Simulation summary

formula; space group; system; theory; resistivity at 300 K [μΩ cm]
ScRhCuSi2; I-4m2; -; PBEsol; 24
HfNi2Si2; #139; uniaxially strained by +2% along [001], zero transverse strain; r²SCAN; 13